Calculated properties

We ran DFT (r2SCAN) on an extra Sn atom in amorphous Ti47N33O20 (relaxed from the largest voids, mean over sites) (remark: this method missed its lab check; a learned potential made the glass; some hops end in hardly any well; other atoms move most in some hops; single hops understate the barrier to diffusion) and found that its lowest single-hop migration barrier is 2.27 eV and its saddle-point solution energy of the lowest-barrier hop vs. bulk Sn is 4.24 eV.
We ran HSE06 on r²SCAN geometries on C-site Si at the C-core 90° partial (Shockley type, basal plane) in silicon carbide (space group P6_3mc) (4H polytype, Burgers vector 1/3⟨1-100⟩, line along ⟨11-20⟩, glide plane (0001), core structure: glide set, with the single-period reconstruction, one defect per 12.3 Å of line) (remark: not checked against measurements) and found that its stable q (core site, EF − EV = Eg/2) is 0.00 e, its equilibrium charge state q in the bulk for EF = E_VBM + Eg/2 is 0.00 e, its core-site defect level (+2/+1) above bulk Ev is 0.58 eV, its core-site defect level (+1/0) above bulk Ev is 0.84 eV, its core-site defect level (0/-1) above bulk Ev is 2.24 eV and its core-site defect level (-1/-2) above bulk Ev is 2.39 eV.
We ran DFT (r2SCAN) on an O atom (bonded to 2 In and 1 Zn; 3.07 Å from the defect) at interstitial H (charge -1; as a hydroxyl; nearest metals Zn at 2.4 Å, Zn at 2.5 Å, In at 2.7 Å, In at 2.8 Å and In at 3.0 Å) in a-In-Zn-O (cation ratio In:Zn = 2:1) (remark: such values missed their lab check; a learned potential made the glass; metals trap two of the electrons, and in HSE06 such forms are almost never as stable as charge +1; includes a lasting rearrangement of the glass; the sign means little, as η is near 1) and found that its C_Q(¹⁷O) is 2.95 MHz and its quadrupole asymmetry parameter η is 0.91.
We ran DFT (r2SCAN) on C on O's site next to Y on Zr's site in monoclinic ZrO2 (space group P21/c) (in its lowest form at each charge) (remark: the supercell may bias an open shell's anisotropy; not checked against measurements) and found that its rate of change of the formation energy with equibiaxial tensile strain in (001), charge +2, Fermi level at the top of the valence band is -149 meV/% and its dE^f/dε under [100] uniaxial tension, charge state +2, EF = EV is -7 meV/%.
We ran B3LYP-D4/C-PCM on the second transition state in the aqueous cleavage of the Si-N bond of Si(OH)3-NH2 (a cluster model of silicon nitride) by HF (2 further explicit waters, etchant at 1 mol/L, associative path; at this point: Si-N breaks) and found that its silicon–nitrogen separation along the bond to the leaving group is 2.429 angstrom and its imag. freq. (abs. value) is 142 cm-1.
We ran r²SCAN-D4//ωB97X-D3(BJ) on the gas-phase formation of Ti(C2H5)3F and Zn(C2H5)F from Ti(C2H5)2F2 and Zn(C2H5)2 via ligand exchange (remark: not checked against measurements) and found that its molar reaction enthalpy ΔrH at T = 298 K is 109.0 kJ mol⁻¹.
We ran HSE06 ΔSCF on r²SCAN+rVV10 geometries on a surface Ga atom (bonded to 5 O; 1.6 Å below the adsorbate-free surface's top heavy atom) beside reacted SiH(NMe2)3 (split into C4H12N2Si (on Ga and O), H (on Ga) and C2H6N (on Ga)) on clean β-Ga2O3(010) surface (0.73 nm⁻² coverage) (remark: its lab check passed, but had no case like this; the surface is metastable, as it has a lower form; other products may be lower) and found that its gallium 2p3/2 core-electron binding energy shift (ΔCEBE) from the same level in the substrate is 0.00 eV.
We ran DFT-PBEsol on isolated Cr_ad on Cl:Si(100)-(2×1) (one Si–Cl bond per dimer atom) (remark: the same calculation in r2SCAN+rVV10 missed its lab check on barriers; the adatom is metastable, as it's lower once it enters or rearranges the surface) and found that its activation energy for adatom hopping along the easiest direction is 0.126 eV.
We ran PBEsol ΔSCF on r²SCAN+rVV10 geometries on an N atom (in C8H26HfN4; bonded to 2 C and Hf; one of 2 alike) of reacted Hf(NMe2)4 (turned into C8H26HfN4 (with H2 from the slab, on O)) on AlN(0001), with OH on three in four of the top Al atoms and H2O on the rest (coverage 1.00 per nm²) (remark: its lab check passed, but had no case like this; the slab has an unscreened polarization field; the surface is metastable, as it has a lower form; the slab's own field lowers the top's lines by roughly 0.55 eV against the substrate's; other products may be lower) and found that its N 1s binding energy (referenced to the vacuum level of the adsorbate-free surface, calibrated to one measured line) is 403.75 eV and its nitrogen 1s core-electron binding energy shift (ΔCEBE) from the same level in the substrate is 1.84 eV.
We ran HISS on F-doped amorphous Ga-Zn-O (one F_O, Ga:Zn = 1:2) (remark: a learned potential made the glass; not checked against measurements; some of its traps are shallow in r2SCAN, and may ionise in a larger cell) and found that its spread (1σ) of the +1/-1 defect transition level over sites is 0.30 eV.
When GaN in the flat-layer P6_3/mmc-type hexagonal structure (planarity imposed), with Ca on 16.7% and Nb on 8.33% of cation sites (0 GPa, Ga36Ca8Nb4N48 quasirandom supercell, single configuration) is calculated with HSE06 on r²SCAN+rVV10 geometries (remark: not checked against measurements), the relative energy (wurtzite phase = 0) is 333.2 meV per formula unit.
We ran RPBE//r²SCAN+rVV10 on the reaction Al(SCH3)* + F* + CH3SH(g) → Al(SCH3)2* + HF(g) at a top Al atom (originally bonded to 3 O and 3 F) on fluorinated α-Al2O3(0001), with 15.3 F per nm² (1.37 nm² cell) (remark: not checked against measurements; a state may be metastable) and found that its reaction energy of the ligand's uptake is 2.39 eV.
When intact adsorbed EtOH on pristine anatase TiO2(101) (0.86 nm⁻² coverage) is calculated with r²SCAN on r²SCAN+rVV10 geometries, the change in the vacuum energy level from the adsorbate-free to the adsorbate-covered surface is -0.66 eV.
We ran HSE06 on r²SCAN geometries on an O atom (bonded to 4 Zn; to 1 In and 4 Zn without the defect; 3.51 Å from the defect) at interstitial H (charge -1; as a hydroxyl; nearest metals Zn at 2.3 Å, Zn at 2.4 Å, Ga at 2.6 Å, Zn at 2.6 Å and In at 3.0 Å) in amorphous In-Ga-Zn oxide (In:Ga:Zn = 1:3:6) (remark: such values missed their lab check; a learned potential made the glass; metals trap two of the electrons, and in HSE06 such forms are almost never as stable as charge +1; includes a lasting rearrangement of the glass; the sign means little, as η is near 1) and found that its C_Q(¹⁷O) is -1.21 MHz.
When Si-O bond breaking by OH⁻(aq) in SiO2 modeled as a SiF3-OSiH3 cluster (1 further explicit water, etchant at 1 mol/L, associative path) is calculated with r²SCAN-D4/SMD//B3LYP-D4 (remark: this method missed its lab check; the change with temperature is unreliable; with so few waters the barrier may be far off), the log10(k_Eyring/s⁻¹) per bond at 80 °C with 1 mol/L etchant is 1.4.
We ran DFT-PBEsol on a single Mn adatom on V(110) (remark: functionals disagree on its spin) and found that its nearest-neighbor V distance at the lowest-energy site is 2.30 angstrom, its Δz from the clean surface's topmost atom, at the most stable binding site is 1.72 angstrom, its q_Bader at the most stable adsorption site is -0.30 e and its abs(μ_spin) on the adatom (Hirshfeld, lowest site) is 3.02 μ_B.
We ran rev-vdW-DF2 on the SiH3CH3 adsorbate on the Si termination of Mo3Si(110) with an existing CH3 adlayer (7.4 CH3 nm⁻²) (slab area 1.35 × 10⁻¹⁴ cm² per cell) (remark: the layer rearranges into a higher form than its reference, and a lower one may exist; the layer has a lower arrangement that the search missed) and found that its Bader net charge Q_ads is -0.59 e, its ΔΦ_ads is -0.05 eV and its highest harmonic vibrational frequency of the adsorbate is 3040 cm-1.
When Ba on Hf's site next to a vacancy of O in monoclinic HfO2 (space group P21/c) (on the O site with 3 Hf neighbours at a mean 2.08 Å, net spin 1 μB at charge -1 and 0 μB at charge -2) is calculated with HISS (remark: such barriers missed their lab check, and real ones can be far lower), the classical electron trapping barrier from configuration-coordinate potential energy curves, defect charge -1 before capture is 0.01 eV and the ΔEb for e⁻ capture (Marcus), initial charge state -1 is 0.02 eV.
When one impact of a neutral 50 eV Ar atom on reconstructed, unterminated β-Si3N4(0001) slab (normally incident, aimed 0.67 Å from N at depth 0.5 Å and 1.64 Å from Si at depth 0.9 Å, substrate temperature 0 K, depths relative to the highest substrate atom, negative above it) is calculated with r²SCAN molecular dynamics (remark: one trajectory, not a mean), the distance from the impinging particle to its closest neighbor after 31.3 fs of simulation time is 2.05 angstrom, the distance from the impinging particle to its closest neighbor after 58.4 fs of simulation time is 1.99 angstrom, the distance from the impinging particle to its closest neighbor after 127.4 fs of simulation time is 2.62 angstrom, the distance from the impinging particle to its closest neighbor after 168.5 fs of simulation time is 2.59 angstrom and the distance from the impinging particle to its closest neighbor after 207.4 fs of simulation time is 3.95 angstrom.
When the surface reaction SiBr* + H* → HBr* + Si* on the Si-terminated Mo5Si3(110) surface is calculated with RPBE//rev-vdW-DF2, the activation barrier with respect to the separately adsorbed reactants is 2.02 eV.
When N2 on acac-precovered Mo(110) (2.3 acac/nm²) (1.75 nm² cell, acac: acetylacetonate) is calculated with r²SCAN+rVV10//rev-vdW-DF2 (remark: the same calculation in rev-vdW-DF2 missed its lab check on clean surfaces; the layer rearranges into a higher form than its reference, and a lower one may exist; the layer has a lower arrangement that the search missed), the energy of adsorption (negative = exothermic) is -1.50 eV.
When BF3* on Pt(111) is calculated with r²SCAN+rVV10//rev-vdW-DF2 (remark: the same calculation in rev-vdW-DF2 missed its lab check), the energy of adsorption (negative = exothermic) is -0.32 eV and the ΔEf (vs. HF(g), BH3(g), H2(g)) is -4.62 eV.
We ran r²SCAN + one-dimensional multiphonon theory with HSE06 coupling on a C dopant on an O site neighboring the Cu interstitial in low quartz (silica) (spin magnetic moments of 1 and 0 μB in charge states -2 and -3, respectively, metastable in charge state -2) (remark: one charge is never the lowest (negative U); an unsure charge correction; the repulsion is overstated; such values missed their lab check badly, and real capture can be far faster) and found that its direct multiphonon electron capture cross-section at 300 K, charge state -2 is 1.1e-24 cm².
We ran HSE06 on r²SCAN+rVV10 geometries on B/Gd co-doped zinc-blende AlN (16.7% B and 16.7% Gd, as fractions of cation sites) (0 GPa, Al32B8Gd8N48 quasirandom supercell, single configuration) (remark: not checked against measurements; sensitive to the k-mesh or electronic state) and found that its relative energy (wurtzite phase = 0) is 63.7 meV per formula unit.